According to HSE06, Gd(Ti) in cubic SrTiO3 has a distance from the Gd atom to its nearest neighbour, O (charge +1) of 2.16 Å, a displacement of the Gd atom from the lattice site (charge +1) of 0.19 Å, a distance from the Gd atom to its nearest neighbour, O (charge -1) of 2.17 Å and a displacement of the Gd atom from the lattice site (charge -1) of 0.00 Å. At the HSE06 level, Gd(La) in rhombohedral LaAlO3 (R-3c, no. 167) (remark: this charge state isn't settled) shows a distance from the Gd atom to its nearest neighbour, O (charge +2) of 2.33 Å, a displacement of the Gd atom from the lattice site (charge +2) of 0.30 Å, a distance from the Gd atom to its nearest neighbour, O (charge 0) of 2.38 Å and a displacement of the Gd atom from the lattice site (charge 0) of 0.04 Å.